DFT results

crystal & space group & case & functional & remark & result \\
\hline
strontium aluminum germanide (Sr$_2$Al$_3$Ge) & Pmm2 & - & GGA-PBEsol & without LO-TO splitting & highest-frequency Γ mode without LO–TO splitting 405 1/cm \\
RbIrTe2 & P-3m1 & - & HSE06 & - & calculated bandgap 1.56 eV \\
Cu2ZnIn2S5 & Cm & - & r²SCAN & - & unit-cell parameter a 20.26 angstrom; unit-cell parameter b 3.911 angstrom; lattice constant c 5.476 angstrom; D$_{calc}$ 4.630 g/cm^3; nearest-neighbor distance averaged over all atoms 2.336 angstrom; interaxial angle β in the conventional cell 105.7 ° \\
Ca-In-Ga-Al compound CaIn$_2$GaAl & I-4m2 & - & HSE06 & - & electronic density of states near the Fermi level (within about 0.2 eV) 0.209 states/eV per atom \\
lithium strontium antimonide (Li$_4$SrSb$_2$) & R-3m & - & GGA-PBEsol & - & D$_{calc}$ 3.777 g/cm^3; nearest-neighbor distance averaged over all atoms 2.841 angstrom; unit-cell parameter a 4.676 angstrom; lattice constant c 25.00 angstrom; mean bond length between the Sb site and its 7 nearest neighbours 2.847 angstrom \\
ordered Zn$_2$Si$_{0.5}$Ge$_{0.5}$O$_4$ & F-43m & - & rigid-ion Morse (force field) & - & bulk modulus B 188 GPa \\
La-Ag-Ni-Al compound La$_2$Ag$_3$NiAl$_2$ & P3m1 & - & PET-OMat-S (machine-learned potential) & without LO-TO splitting & highest-frequency Γ mode without LO–TO splitting 259 1/cm \\
WNb3SSe7 & P3m1 & - & HLE17 & - & calculated bandgap 0.00 eV \\
CaRbH$_2$F & P4/mmm & - & r²SCAN & - & unit-cell parameter a 4.492 angstrom; lattice constant c 4.463 angstrom; D$_{calc}$ 2.702 g/cm^3; nearest-neighbor distance averaged over all atoms 2.424 angstrom; minimum first-shell coordination distance d$_{min}$ of Ca 2.232 angstrom; distance from calcium to the furthest atom in its first coordination sphere 2.246 angstrom \\
Cd5HgSe6 & P3m1 & - & TASK & - & calculated bandgap 1.24 eV \\
Ir-Cu-Al compound IrCuAl$_3$ & I4mm & - & GGA-PBEsol & - & electronic density of states near the Fermi level (within about 0.2 eV) 0.352 states/eV per atom; elastic constant C$_{11}$ 234.4 GPa; elastic constant C$_{12}$ 102.9 GPa; elastic constant C$_{13}$ 117.6 GPa; elastic constant C$_{33}$ 135.0 GPa; elastic constant C$_{44}$ -15.02 GPa \\
V-In compound V$_2$In$_3$ & C2/m & - & HSE06 & - & calculated bandgap 0.00 eV \\
BaPt2 & Fd-3m & - & GGA-PBEsol & - & λ$_{ep}$ 0.349; electronic mean free path ℓ at 300 K 8.208 nm \\
Nb-Fe-Ir-Ni compound NbFeIrNi & P2/m & - & SevenNet-l3i5 (machine-learned potential) & - & atomic volume 13.6 Å³/atom \\
Co$_2$Ca$_2$BSi & Immm & (100) in-plane biaxial strain of -1% & PET-OMAD-S (machine-learned potential) & - & atomic volume 17.1 Å³/atom \\
HfAuCuIn & F-43m & on the lattice of HfPdCuIn & r²SCAN & - & electronic density of states near the Fermi level (within about 0.2 eV) 0.300 states/eV per atom; average v$_F$ 7.761 10⁵ m/s; direction-averaged Drude plasma frequency 5.562 eV; ⟨ρλ⟩ (orientational average) 13.44 10⁻¹⁶ Ω m² \\